[r²SCAN] SrLaSn6 intermetallic (space group R-3m): root-mean-square band velocity at EF = 6.29 10⁵ m/s, ħω_p,a = 3.57 eV, unscreened plasma frequency along b = 3.57 eV, c-axis plasma energy ħω_p = 5.63 eV
[phonons alone in r2SCAN, at 300 K] Zr3Tc2Zn intermetallic (space group P4/mmm): electronic mean free path ℓ at T = 300 K calculated with r²SCAN = 5.7 nm
[r2SCAN+rVV10] Mg3CdS4 (space group P-43m) (remark: without LO-TO splitting): maximum zone-center phonon frequency (no LO-TO splitting) = 349 cm^-1
[r²SCAN] fluorite cadmium(II) fluoride: volumetric mass density = 6.39 g/cm³, energy relative to the most stable decomposition products = -860 meV atom⁻¹, cohesive energy of the solid = 3.44 eV per atom; vs experiment: density 6.33 g/cm³ (298 K), cohesive energy 229.8 kcal/mol, or 3.322 eV per atom